{"formula": "ordered Ga0.5Al0.5Sb(1 1 0) surface", "sg": "I-42d", "case": "8.7 Å film", "xc": "DFT-r2SCAN", "ionisation energy [eV]": 4.93}
{"formula": "CsCaMnCl6(1 0 0) surface", "sg": "C2", "case": "3.5 Å film", "xc": "DFT (LDA)", "ionisation energy [eV]": 6.83}
{"formula": "LaY2ScO6", "sg": "Cm", "case": "(010) surface, 3.7 Å film", "xc": "DFT-HSE06", "ionisation energy [eV]": 5.50}
{"formula": "Ba4SbTe2Cl(1 0 0) surface", "sg": "I4/mmm", "case": "6.9 Å film", "xc": "DFT-r2SCAN", "ionisation energy [eV]": 3.38}
{"formula": "NaSnF2Cl(0 1 0) surface", "sg": "P2_1/m", "case": "9.9 Å film", "xc": "DFT-PBEsol", "ionisation energy [eV]": 5.75}
{"formula": "Cs2PdH2", "sg": "Pnnm", "case": "(001) surface, 8.1 Å film", "xc": "DFT-PBEsol", "ionisation energy [eV]": 3.06}
{"formula": "vanadium diselenide", "sg": "Cmce", "case": "freestanding sheet, 1 layer", "xc": "HSE06+D3(BJ)", "ionisation energy [eV]": 6.26}
{"formula": "ordered Hg0.2Zn0.8S0.6Se0.4(1 0 0) surface", "sg": "Imm2", "case": "3.9 Å film", "xc": "DFT-HSE06", "ionisation energy [eV]": 6.33}
{"formula": "Rb2PdF3Cl(1 1 0) surface", "sg": "Amm2", "case": "5.3 Å film", "xc": "DFT-PBEsol", "ionisation energy [eV]": 4.85}
{"formula": "TiS2I2", "case": "Sb substituting for S (site 1 of 2) in a sheet, 1 in 12", "xc": "DFT-PBEsol", "remark": "doubtful", "ionisation energy [eV]": 5.13}
{"formula": "InZnVF6", "sg": "P312", "case": "(11-20) surface, 10.7 Å film", "xc": "PBEsol+U", "ionisation energy [eV]": 5.83}
{"formula": "KTlI2(11-20) surface", "sg": "R-3m", "case": "12.3 Å film", "xc": "DFT (LDA)", "ionisation energy [eV]": 5.16}
{"formula": "Ga2NP(0 1 0) surface", "sg": "Cm", "case": "8.8 Å film", "xc": "DFT-PBEsol", "ionisation energy [eV]": 4.94}
{"formula": "NaAcTe2(11-20) surface", "sg": "R-3m", "case": "9.4 Å film", "xc": "N12-SX", "ionisation energy [eV]": 4.76}
{"formula": "Cs2OsO2Cl4(1 0 0) surface", "sg": "I4/mmm", "case": "14.4 Å film", "xc": "DFT-HSE06", "ionisation energy [eV]": 6.94}
{"formula": "HfMo2O8", "sg": "P-3m1", "case": "sheet, 1 layer", "xc": "DFT (LDA)", "ionisation energy [eV]": 9.09}
{"formula": "Cs2KI3", "case": "(11-20) film, about 10 Å thick ({110} on the underlying cubic axes), with Tl for the outermost Cs", "xc": "DFT-HSE06", "ionisation energy [eV]": 6.09}
{"formula": "iron sesquioxide", "case": "film, in (100) orientation,, about 10 Å thick, with Al for the outermost Fe", "xc": "DFT-HSE06", "ionisation energy [eV]": 6.15}
{"formula": "calcium nitride(11-20) surface", "sg": "P-3m1", "case": "7.7 Å film", "xc": "DFT-r2SCAN", "ionisation energy [eV]": 2.87}
{"formula": "Sr2AsI", "sg": "R-3m", "case": "(11-20) surface, 9.1 Å film", "xc": "DFT-PBEsol", "ionisation energy [eV]": 3.52}
{"formula": "Cu2ZnGeS2Se2(1 1 0) surface", "sg": "Pmn2_1", "case": "10.0 Å film", "xc": "rSCAN", "ionisation energy [eV]": 5.11}
{"formula": "LiBeN(0 0 1) surface", "sg": "P2_1/c", "case": "4.7 Å film", "xc": "PBEsol+D3(BJ)", "ionisation energy [eV]": 5.01}
{"formula": "Ba3ZnN2O(1 1 0) surface", "sg": "P4/mmm", "case": "8.6 Å film", "xc": "DFT-r2SCAN", "ionisation energy [eV]": 2.41}
{"formula": "LaTlI", "sg": "P-3m1", "case": "freestanding sheet, 1 layer", "xc": "HSEsol", "ionisation energy [eV]": 4.31}
{"formula": "ordered AlP0.5As0.5(1 0 0) surface", "sg": "Pca2_1", "case": "13.6 Å film", "xc": "DFT-HSE06", "ionisation energy [eV]": 5.91}
{"formula": "zirconium dibromide(10-11) surface", "sg": "R-3", "case": "14.5 Å film", "xc": "r²SCAN+D3(BJ)", "ionisation energy [eV]": 4.81}
{"formula": "Hf2PtSe4Te2", "sg": "Cm", "case": "sheet, 2 layers", "xc": "rVV10", "remark": "doubtful", "ionisation energy [eV]": 4.92}
{"formula": "Ge2Sb2Se5", "sg": "P-3m1", "case": "freestanding sheet, 2 layers", "xc": "DFT (LDA)", "ionisation energy [eV]": 5.24}
{"formula": "pyrite-type SiN2(1 1 0) surface", "case": "7.9 Å film", "xc": "DFT-r2SCAN", "ionisation energy [eV]": 5.70}
{"formula": "BaTaRhO6(11-20) surface", "sg": "P312", "case": "7.9 Å film", "xc": "DFT (LDA)", "ionisation energy [eV]": 5.96}
{"formula": "HgSbTeI(0 1 0) surface", "sg": "Cm", "case": "8.5 Å film", "xc": "DFT (LDA)", "ionisation energy [eV]": 5.33}
{"formula": "In5GaTeSe5", "case": "neutral antisite Te on the Se sublattice (Te_Se) (site 2 of 5) in a sheet, 36-atom cell", "xc": "DFT (LDA)", "ionisation energy [eV]": 5.87}